Calculated properties

1. Si-H cleavage by OH⁻(aq) in SiF₃-H, 3 extra explicit H2O, [etchant] = 1 M, associative pathway: ωB97M-V/SMD//B3LYP-D4 (remark: this method missed its lab check) relative electronic energy of the pre-reactive complex (separated reactants set to zero) -18.7 kJ/mol, electronic energy of INT (adduct) relative to infinitely separated reactants -146.3 kJ/mol, electronic energy of the second transition state relative to the separated reactants (Si-O forms, Si-H breaks and 3 H transfers) -49.1 kJ/mol, E_el(product complex) − E_el(separated reactants) -213.5 kJ/mol
2. [Co(S₂O₃)(H₂O)₅] dissolved in water, octahedral, quartet, ligand bound by 1 S; ligand, in any protonation state: thiosulfate: ωB97M-V/SMD//B3LYP-D4 with no outer waters Wiberg bond order of the Co–S bond to the ligand 0.33, minimum Co–water Wiberg bond order 0.14, maximum Co–OH₂ Wiberg bond index 0.16
3. Al replacing Ni at the (101) twin boundary in NiSi with the MnP structure, area per solute atom of 1.01 nm²: DFT (PBEsol) (remark: not checked against measurements; the fracture surfaces are metastable) change in Griffith work of interfacial separation per solute atom (Rice-Wang, negative if embrittling), solute at the energetically preferred site on either fracture surface -0.64 eV
4. Al3V (space group I4/mmm), stoichiometric crystal, D022 structure: r²SCAN + transition-state theory with r²SCAN vibrations (remark: this method missed its lab check on diffusion in compounds; uses lower magnetic states in which it wasn't relaxed; a lower path may exist) E_a(D_f.u., ⊥ c, 300 °C) for net transport of whole formula units, non-tracer 4.21 eV, log10 D of whole formula units (D in cm²/s, net transport, not tracer) at 100 °C, perpendicular to the c axis -56.4, log10 D of whole formula units (D in cm²/s, net transport, not tracer) at 300 °C, perpendicular to the c axis -36.6, log10 D of whole formula units (D in cm²/s, net transport, not tracer) at 400 °C, perpendicular to the c axis -31.1, basal-plane Arrhenius prefactor of the formula-unit diffusivity for net mass transport, non-tracer 3 cm²/s, activation volume of the effective mass-transport diffusion coefficient of complete formula units, non-tracer, ⊥ c 1.61 atomic volumes
5. (415̄3) twin in WC-type MoP: DFT (PBEsol) (remark: not checked against measurements) work of separation per unit area 3.05 J m-2
6. copper (Cu) (space group Fm3̄m), suspended (111)-oriented film, 3.1 nm in thickness,, 15-atomic-layer slab, ordered N adsorption on the top side at a coverage of 9 × 10¹⁴ atoms/cm², conduction along [101̄] at 300 K: r2SCAN meta-GGA (remark: not checked against measurements; the adsorbed layer is unstable against desorbing as molecules) ballistic conductance per unit width for a Fermi level shift of -0.2 eV 32.7 G₀/nm, ballistic conductance per unit width for a Fermi level shift of -0.1 eV 32.9 G₀/nm, ballistic conductance per unit width for a Fermi level shift of +0.1 eV 33.1 G₀/nm, ballistic conductance per unit width for a Fermi level shift of +0.2 eV 31.9 G₀/nm
7. Cl-terminated Si(110), reaction SiH4(g) + Cl* → SiH3* + HCl(g) (exchange with a surface group; the two bonds swap partners) at a surface Si atom, 1.25 nm² slab cell: transition-state theory on RPBE//r²SCAN+rVV10 (remark: not checked against measurements; includes the strain of a crowded layer) log rate (base 10, s⁻¹ per free site) with the gas at 1 Torr as the initial state, at 400 °C -30.1, log rate (base 10, s⁻¹ per free site) with the gas at 1 Torr as the initial state, at 600 °C -22.6, log rate (base 10, s⁻¹ per free site) with the gas at 1 Torr as the initial state, at 800 °C -17.8, log rate (base 10, s⁻¹ per free site) with the gas at 1 Torr as the initial state, at 1000 °C -14.5
8. the aqueous equilibrium [WO4]²⁻ + H4SiO4 ⇌ [WO3(H2SiO4)]²⁻ + H2O, ligand, in any protonation state: silicate: PBE0-D3(BJ)/SMD//B3LYP-D4 with no outer waters (remark: not checked against measurements, and ωB97M-V/SMD's mean absolute error on binding constants is 8.1 log units) log K at 25 °C -4.1
9. CF₃ on O-precovered Ir(111) (quarter monolayer, fcc hollows, 2×2 periodicity), non-dissociative adsorption, θ = 0.98 nm⁻²: r²SCAN+rVV10 (remark: a bond of the surface opens) E_def(surface) 2.35 eV, adsorbate deformation energy 0.60 eV, adsorbate-slab interaction energy, excluding deformation energies -5.51 eV, ΔE_c,nl on adsorption (nonlocal dispersion term) -0.27 eV, zero-point energy change upon adsorption (ΔZPE) 0.06 eV, highest harmonic ν̃ of the adsorbate 1361 cm^-1
10. bcc-Mo Σ11[11̄0](332) STGB with O impurities, with 1.07 solute atoms per square nanometre: r2SCAN meta-GGA (remark: this method missed its lab check) strongest-binding-site segregation energy, relative to the most stable site in bulk Mo (negative if bound) -2.60 eV
11. Lu- and Ta-codoped o-HfO₂ (Pca2₁), Lu at 6.25% and Ta at 6.25% of the cation sublattice, 0 GPa, one Hf₂₈Lu₂Ta₂O₆₄ quasirandom supercell, spatially uniform +P to −P switching, cross-plane oxygen motion through Pbcm: DFT-LDA (remark: not checked against measurements) polarization reversal barrier 162.1 meV per formula unit, ΔE(reversed − initial), same dopant site occupancy 0.1 meV per formula unit, spontaneous polarization P_s (half the switched charge along c) 67.3 μC cm⁻²
12. interstitial H in amorphous In-Ga-Zn oxide (In:Ga:Zn = 5:1:6), 162-atom sample no. 7: r²SCAN + transition-state theory (remark: a learned potential made the glass; not checked against measurements) D_H/D_D at 100 °C 1.5, D_H/D_D at 200 °C 1.5, D_H/D_D at 300 °C 1.4, D_H/D_D at 400 °C 1.4
13. C15 Al₂Ca (space group Fd3̄m): r²SCAN + Boltzmann transport (remark: this method missed its lab check) carrier mean free path of the electrons at 295 K, as the ρλ product over the electron-phonon resistivity 11.8 nm, current-weighted average mean free path of electrons at 295 K 12.3 nm
14. gas-phase dissociative electron attachment e⁻ + Sn(tBu)(NMe2) → Sn(tBu)⁻ + NMe2: PBE0-D3(BJ)//ωB97X-D3(BJ) (remark: not checked against measurements) thermochemical threshold E_th(0 K) 1.43 eV
15. monoclinic hafnia (space group P2₁/c), tin at the hafnium position (Sn_Hf), defects of charge -2, no scattering by free electrons or holes, mean over crystal directions: r²SCAN + T-matrix and Boltzmann transport (remark: this method missed its lab check on dopants that give free carriers; the defect's scattering is probably a little low; the host's anharmonic force constants fit less well than usual) κ_lat(300 K) at a defect concentration of 1×10¹⁷ cm⁻³ 13.0 W/m-K, lattice thermal conductivity at room temperature for a defect concentration of 1 × 10¹⁸ cm⁻³ 13.0 W/m-K, 300 K lattice thermal conductivity at a defect density of 1E19 cm-3 12.7 W/m-K, κ_L at room temperature with 1 × 10²⁰ defects/cm³ 10.8 W/m-K, lattice part of the thermal conductivity at room temperature with 1 × 10²¹ defects per cm³ 5.77 W/m-K
16. a-HfO₂ and a-SiO₂ between two TiN(001) electrodes (+1.7 O/nm²), O atom (bonded to 4 Hf at 2.09 to 2.58 Å; 2.4 Å from the defect's centre; 4.0 Å into the amorphous HfO2 from the electrode's outer plane) at an O vacancy (4.5 Å into the amorphous HfO2 from the electrode's outer plane) in a stack: PBEsol ΔSCF on r²SCAN geometries (remark: atoms' shifts narrowly missed their lab check; one small model of the interface; a lower structure may be missing; the shift's zero is unsure by a few tenths of an eV) O 1s BE shift (reference: mean peak position in defect-free amorphous HfO₂, 3–5.5 Å from the metal) -0.04 eV, O 1s ΔBE, initial-state part (ref. mean line 3–5.5 Å from the metal in defect-free a-HfO₂) 0.04 eV, final-state binding-energy shift ΔE_final of O 1s w.r.t. the site average in pristine a-HfO₂ at a distance of 3 to 5.5 Å from the metal -0.08 eV